Calculations on the 14 O atoms (those within 4 Å of the defect) at an O vacancy holding one H (charge -1; as H on metal; the missing O was bonded to 2 Ga and 1 Zn; nearest metals Ga at 1.6 Å, Zn at 1.7 Å, Ga at 2.1 Å, Ga at 3.1 Å and Zn at 3.5 Å) in a-InGaZnO₄ (cooling rate 3 K/ps) with r2SCAN meta-GGA (remark: not checked against measurements; a learned potential made the glass; it may ionize in a larger cell; metals trap two of the electrons, and in HSE06 such forms are almost never as stable as charge +1; without the cell's charged background, about 0.2 eV higher per unit of positive charge) yield a mean O 1s ΔBE (initial state, same atoms, defective minus defect-free) of -0.13 eV.
Calculations on MoO2Cl2 adsorbed on a full inhibitor layer of (dimethylamino)trimethylsilane (bound by SiMe3(NMe2) + H* → SiC3H9* + C2H7N; 2.5 per nm²) on OH-terminated amorphous HfO₂ (6.7 OH nm⁻²) (1.19 nm² cell) with HSE06-D3(BJ)//r2SCAN+rVV10 (remark: not checked against measurements; one patch of a glass that a learned potential made) yield a non-dissociative adsorption energy (negative if bound) of -1.43 eV.
With ωB97M-V/C-PCM//B3LYP-D4, we obtain for hydrolysis of the Sn–O bond in the SnO₂ cluster model Sn(OH)₃-OSn(OH)₃ by H2O in aqueous solution (3 further explicit waters, in pure water, hydrolysis) (remark: this method missed its lab check; the metal has fewer neighbors than in many solids, so may react far more easily than its film; the metal may hold too few waters; ωB97M-V's barriers on metals are below measured ones; forms with a further bridge, which can be much lower, were left out) an activation free energy at 25 °C (largest rise from the reactants or any earlier minimum) of 51.6 kJ mol⁻¹ and a log10(k_Eyring/s⁻¹) per bond at 25 °C in pure water of 3.7.
Calculations on a wurtzite-phase AlN(0001) layer between two nickel (110) contacts held at the same potential (8 cation planes thick, fcc Ni strained to fit the film, abrupt single-domain model) with r2SCAN+rVV10 (remark: the same calculation in HSE06 missed its lab check) yield an electron injection barrier at the electrode from which the polarization points away of 3.39 eV, an EC − EF at the interface that the polarisation points towards of 2.71 eV, a hole Schottky barrier height with polarization pointing away from the interface of 1.52 eV and a hole injection barrier at the electrode to which the polarization points of 2.20 eV.